Computed values

AM05 predicts that La2CoIn8 (P4/mmm) has a calculated bandgap of 0.00 eV.
PBEsol predicts that hexagonal CaGe$_{2}$ (P6$_{3}$mc) (+1% (0001) biaxial strain) has an electronic density of states near the Fermi level (within about 0.2 eV) of 0.127 states/eV per atom, an E$_{strained}$ − E$_{unstrained}$ of 1.507 meV atom⁻¹ and an average in-plane normal stress (+ tensile, − compressive) of 1.149 GPa.